DFT results

When the reaction O-H* + Hf(NMe2)4 → O-Hf(NMe2)3* + HNMe2 (Hf(NMe2)4 = tetrakis(dimethylamido)hafnium) at a full inhibitor layer of HCOOH (bound by HCOOH + OH* → CHO2* + H2O; 6.7 per nm²), less one molecule per cell, on amorphous HfO2 with 6.7 OH per nm² (1.19 nm² cell, gas at 10 Pa) is calculated with transition-state theory on optB88-vdW//r2SCAN+rVV10 (remark: not checked against measurements; a lower path may exist; an unconfirmed saddle; one patch of a glass that a learned potential made; other bonds change too; the inhibitors move aside, over an unknown barrier; with estimated vibrations), the log10(r_net / s⁻¹) per site at 150 °C, competing reactions neglected is 4.1, the log10(r_net / s⁻¹) per site at 250 °C, competing reactions neglected is 3.1 and the log10(r_net / s⁻¹) per site at 350 °C, competing reactions neglected is 1.6.